tetragonal MgZnS2 in P-4m2; HSE06 hybrid DFT (remark: doubtful: it includes the strain energy of another functional's geometry); energy of mixing from ZnS and MgS in the F-43m structure: 9.911 meV/atom